Calculated properties

Crystal; Space group; System; Theory; Remark; net μ_spin per cell [μ_B]; Maximum local spin moment [μ_B]
AlN (aluminum nitride); F-43m; neutral nitrogen vacancy defect, 32-atom simulation cell; DFT (PBEsol); doubtful; 0.001; 0.000
SnOS; P213; scandium atom occupying a tin lattice site, substituted fraction x = 1/8; revTPSS; doubtful: the moment doesn't fit the electron count, so bands are partly filled on this k-mesh; 0.588; 0.043
Ge3Si11; R3m; neutral germanium vacancy defect (next to 4 Ge), 42-atom simulation cell; DFT (PBEsol); doubtful; 0.214; 0.020
LiNbO3-type ZnTiO3; R3c; Al substituting for Zn, 12.5% Al; mBJ; -; 1; 0.496